{"formula": "CaSiI4", "sg": "P21/m, #11", "xc": "r2SCAN+rVV10", "DOS effective mass of electrons m_de [m_0]": 2.24, "minimum directional electron effective mass [m_0]": 0.23, "interband spacing to the next-higher band at the electron band edge [eV]": 0.21, "m*_DOS,h [m_0]": 4.73, "hole effective mass in the lightest direction [m_0]": 0.81, "m_h* along the heaviest direction [m_0]": 8.57}
{"formula": "Ba2HfS4", "sg": "I4/mmm", "xc": "r2SCAN", "DOS effective mass of electrons m_de [m_0]": 0.93, "minimum directional electron effective mass [m_0]": 0.20, "interband spacing to the next-higher band at the electron band edge [eV]": 1.01, "m*_DOS,h [m_0]": 2.23, "hole effective mass in the lightest direction [m_0]": 0.57, "m_h* along the heaviest direction [m_0]": 1.76}
{"formula": "trigonal cesium antimony chloride", "sg": "P-3m1, #164", "xc": "r2SCAN+rVV10", "DOS effective mass of electrons m_de [m_0]": 2.58, "minimum directional electron effective mass [m_0]": 0.63, "maximum directional electron effective mass [m_0]": 0.98, "interband spacing to the next-higher band at the electron band edge [eV]": 0.22, "m*_DOS,h [m_0]": 1.06, "hole effective mass in the lightest direction [m_0]": 0.52}
{"formula": "NbCu2KS4", "sg": "Ama2, #40", "xc": "r2SCAN+rVV10", "DOS effective mass of electrons m_de [m_0]": 5.21, "minimum directional electron effective mass [m_0]": 1.47, "maximum directional electron effective mass [m_0]": 27.28, "interband spacing to the next-higher band at the electron band edge [eV]": 0.34, "m*_DOS,h [m_0]": 2.10, "hole effective mass in the lightest direction [m_0]": 0.68}